r2SCAN gives Zn₈Au₃Cu in Fmmm a field gradient Vzz (Cu) of 3.16 ×10²¹ V/m², a field gradient's asymmetry (Cu) of 0.46, a quadrupole coupling size (Cu) of 16.8 MHz and a highest NQR line (Cu) of 8.71 MHz.